Sr/W co-substituted Pca2₁ HfO₂ (Sr on 6.25% of cation sites, W on 6.25% of cation sites) (σ = 0, Hf₂₈Sr₂W₂O₆₄ SQS (one configuration), lowest path found for P reversal of 32 f.u., no constraint on the path) was studied in HSE06 on r2SCAN+rVV10 geometries (remark: the saddle is unconfirmed), where its calculated band gap Eg (at the transition state) equals 4.09 eV.

Within r2SCAN meta-GGA, ZnO in the flat-layer P6_3/mmc-type hexagonal structure (planarity imposed), 25% of cation sites occupied by Ca (pinned to the wurtzite polymorph's (0001) surface mesh, biaxial in-plane strain of -3%, cation disorder from a single Zn₃₆Ca₁₂O₄₈ SQS) (remark: the same calculation in HSE06 missed its lab check) is found to have a calculated band gap Eg (counting any defect levels) of 1.75 eV.

Within HSE06 hybrid DFT, Si-doped tetragonal Hf₀.₂₅Zr₀.₇₅O₂ (P42/nmc) with 6.25% of the cation sites substituted (fully relaxed, single Zr₂₃Hf₇Si₂O₆₄ SQS) (remark: not checked against measurements; the tetragonal cell is distorted, and is tetragonal only on average) is found to have a calculated band gap Eg (counting any defect levels) of 5.83 eV.

Within HSE06 on r2SCAN+rVV10 geometries, a bilayer of GaSe-type GaInS2 (S-Ga-In-S from the bottom) on PtSe2 in AbC AbbA stacking (stacking notation starts at the bottom, capitals mark anions, common in-plane lattice imposed on the layers) (remark: not checked against measurements) is found to have a calculated band gap Eg of 1.94 eV.

zincblende BeO with 41.7% Zn cation substitution (fully relaxed, single Be₂₈Zn₂₀O₄₈ SQS) was studied in DFT (PBEsol) (remark: the same calculation in HSE06 missed its lab check), where its calculated band gap Eg (counting any defect levels) equals 2.80 eV.

rock salt-type GaN:Dy (4.17% of cations) (fully relaxed, single Ga₄₆Dy₂N₄₈ SQS) was studied in HSE06 on r2SCAN+rVV10 geometries (remark: this method missed its lab check; 4f levels left out), where its calculated band gap Eg (counting any defect levels) equals 1.76 eV.

Pca2₁ HfO₂ with 6.25% La on cation sites, compensated by vacancies on 1.56% of O sites ((001) film, +3% biaxial strain, one Hf₃₀La₂O₆₃ SQS, lowest-barrier unconstrained switching path found, 32 f.u.) was studied in HSE06 on r2SCAN+rVV10 geometries, where its calculated band gap Eg (at the transition state) equals 5.07 eV.

Within HSE06 on r2SCAN+rVV10 geometries, w-Al₀.₇₅Sc₀.₂₅N with 2.08% P on the anion sublattice (σ = 0, Al₃₆Sc₁₂PN₄₇ SQS (one configuration), lowest path found for P reversal of 48 f.u., no constraint on the path) is found to have a calculated band gap Eg (at the transition state) of 3.81 eV.

Within r2SCAN meta-GGA, polar orthorhombic HfO₂ with Ce substituting for 12.5% of the cations ((001) film, εxx = εyy = -2%, single SQS cell (Hf₂₈Ce₄O₆₄)) (remark: not checked against measurements) is found to have a calculated band gap Eg (counting any defect levels) of 2.35 eV.

Within r2SCAN+rVV10, a heterobilayer of monolayer H-MoTe₂ over a polar monolayer of CuGaP₂Se₆ (√3×√3 on 1×1 cells, rotated by 30°, the polar layer strained to fit, the polar layer's dipole away from H-MoTe2, which lies on its side without the Cu) (remark: not checked against measurements; the polarity is only the starting one, as the polar layer doesn't keep both) is found to have a calculated band gap Eg of 0.88 eV.

an anatase TiO₂ supercell of 12 formula units with 4 Zn and 8 Sb substituting for Ti (stress-free Cm structure, most stable atomic arrangement found) was studied in DD-PBE0 on r2SCAN+rVV10 geometries (remark: not checked against measurements), where its calculated band gap Eg equals 2.83 eV.

Within HSE06 hybrid DFT, ZrO₂ (orthorhombic, Pca21, polar) with 3.12% of the anions replaced by N and 3.12% by Cl (Zr₃₂O₆₀N₂Cl₂ supercell, zero stress) (remark: not checked against measurements) is found to have a calculated band gap Eg (counting any defect levels) of 4.95 eV.

Within DFT-LDA, tetragonal (P42/nmc) HfO2 with Lu on 6.25% of the cation sites and compensating vacancies on 1.56% of the O sites (clamped to the polar phase's (111) plane at -2% biaxial strain, in its own lowest orientation, one quasi-random Hf30Lu2O63 cell) (remark: not checked against measurements; the tetragonal cell is distorted, and is tetragonal only on average) is found to have a calculated band gap Eg (counting any defect levels) of 4.29 eV.

a (111) rs-MgO/rs-CaO SL (layers alternately 2 and 2 cation planes thick, unstressed cell, SG R3̄m) was studied in DD-PBE0 on r2SCAN+rVV10 geometries (remark: not checked against measurements), where its calculated band gap Eg equals 6.66 eV.

(Mg, W)-codoped GaN in the rocksalt structure (25% and 8.33% of cation sites, respectively) (fully relaxed, single Ga₃₂Mg₁₂W₄N₄₈ SQS) was studied in HSE06 on r2SCAN+rVV10 geometries (remark: this method missed its lab check), where its calculated band gap Eg (counting any defect levels) equals 2.45 eV.

Within DFT-LDA, hexagonal wurtzite Al₀.₆₇Sc₀.₃₃N with a cation-site Hf fraction of 2.08% and an anion-site C fraction of 2.08% (fully relaxed, single Al₃₁Sc₁₆HfCN₄₇ SQS) (remark: the same calculation in HSE06 missed its lab check) is found to have a calculated band gap Eg (counting any defect levels) of 2.61 eV.

C-substituted perovskite SrHfO₃ (1 C on Hf sites per 8 formula units) (P1, fully optimized at zero pressure) was studied in DFT-LDA (remark: not checked against measurements), where its calculated band gap Eg equals 4.24 eV.

monoclinic (P21/c) ZrO₂ with La on 3.12% and Sc on 3.12% of cation sites and compensating vacancies on 1.56% of O sites (fully relaxed, single Zr₃₀LaScO₆₃ SQS) was studied in r2SCAN meta-GGA (remark: not checked against measurements), where its calculated band gap Eg (counting any defect levels) equals 3.92 eV.

Within HSE06 on r2SCAN+rVV10 geometries, Pca2₁ ZrO₂ with 3.12% Zn on cation sites, compensated by vacancies on 1.56% of O sites (uniform cation-plane-crossing switching path through Pbcm (oxygen crosses), (001) film, ε_biax = 0%, one quasirandom Zr₃₁ZnO₆₃ cell) is found to have a calculated band gap Eg (at the transition state) of 4.80 eV.

an antiparallel bilayer of CdI₂-type ZnBr₂ on PtSe₂ with AbC BaC stacking (stacking notation starts at the bottom, capitals mark anions, common in-plane lattice imposed on the layers) was studied in optB86b-vdW (remark: not checked against measurements), where its calculated band gap Eg equals 1.36 eV.

Within DFT (PBEsol), P42/nmc tetragonal ZrO₂:C (3.12% of anion sites) with charge-compensating V_O (3.12% of O sites) (Zr₃₂C₂O₆₀ supercell, zero stress) (remark: not checked against measurements) is found to have a calculated band gap Eg (counting any defect levels) of 2.52 eV.

Within HSE06 on r2SCAN+rVV10 geometries, PbTiO₃ (perovskite) (sp. gr. P4mm, zero applied stress) (remark: not checked against measurements) is found to have a calculated band gap Eg of 2.97 eV.

Within DFT (PBEsol), planar-constrained hexagonal h-AlN with 8.33% of the cations replaced by Li and 16.7% by Si (fully relaxed, single Al₃₆Si₈Li₄N₄₈ SQS) (remark: the same calculation in HSE06 missed its lab check) is found to have a calculated band gap Eg (counting any defect levels) of 2.29 eV.

cubic zinc-blende Zn₀.₆₇Mg₀.₃₃O with Al substituted on 4.17% of the cation sites and 2.08% of the cation sites left vacant for charge compensation (fully relaxed, single Zn₂₉Mg₁₆Al₂O₄₈ SQS) was studied in HSE06 on r2SCAN+rVV10 geometries (remark: this method missed its lab check), where its calculated band gap Eg (counting any defect levels) equals 2.82 eV.

Within HSE06 on r2SCAN+rVV10 geometries, layered hexagonal (held flat) AlN with Sr on 8.33% of the cation sites and Zr on 8.33% of the cation sites (stress-free, one quasi-random Al40Sr4Zr4N48 cell) (remark: this method missed its lab check) is found to have a calculated band gap Eg (counting any defect levels) of 2.99 eV.

Within DFT (PBEsol), Pca2₁ HfO₂ with 12.5% Gd on cation sites, compensated by vacancies on 3.12% of O sites ((111) film, εxx = εyy = 0%, single SQS cell (Hf₂₈Gd₄O₆₂)) (remark: not checked against measurements; 4f levels left out) is found to have a calculated band gap Eg (counting any defect levels) of 3.80 eV.

ZnO in the flat-layer P6_3/mmc-type hexagonal structure (planarity imposed), 8.33% of cation sites occupied by Cd (pinned to the wurtzite polymorph's (0001) surface mesh, biaxial in-plane strain of -2%, cation disorder from a single Zn₄₄Cd₄O₄₈ SQS) was studied in r2SCAN+rVV10 (remark: the same calculation in HSE06 missed its lab check), where its calculated band gap Eg (counting any defect levels) equals 1.04 eV.

ZrO₂:Mg,Ta (6.25 and 12.5 cat%, respectively) in the monoclinic P21/c phase (fully relaxed, single Zr₂₆Ta₄Mg₂O₆₄ SQS) was studied in HSE06 hybrid DFT (remark: not checked against measurements), where its calculated band gap Eg (counting any defect levels) equals 5.06 eV.

Within HSE06 on r2SCAN+rVV10 geometries, polar orthorhombic ZrO₂ with Sn substituting for 6.25% of the cations (uniform cation-plane-crossing switching path through Pbcm (oxygen crosses), (111) film, ε_biax = 0%, one quasirandom Zr₃₀Sn₂O₆₄ cell) is found to have a calculated band gap Eg (at the transition state) of 5.33 eV.

Sr/Hf co-doped BaTiO₃ perovskite (4 Sr replacing Ba and 4 Hf replacing Ti per 8 f.u.) (SQS, no configurational averaging, zero stress, space group: P1) was studied in HSE06 on r2SCAN+rVV10 geometries (remark: not checked against measurements), where its calculated band gap Eg equals 4.19 eV.

Within DFT-LDA, a bilayer of H-WSeTe (Se-W-Te from the bottom) in AbA CaC stacking (stacking listed bottom to top, anions in uppercase) (remark: not checked against measurements) is found to have a calculated band gap Eg of 0.82 eV.

a free-standing (001) film of 6 cation layers cut from polar orthorhombic (Pca21) Hf0.5Zr0.5O2 (polar axis c, Hf and Zr in alternate planes, with 1 × (O replaced by 2 Cl) on each face per 26 Å² cell, faces named by its polarization as cut) was studied in HSE06 on r2SCAN+rVV10 geometries (remark: not checked against measurements; the film left that phase as it relaxed, and what it became depends on the search; the k-mesh can miss a band edge), where its calculated band gap Eg (counting any surface states) equals 4.71 eV.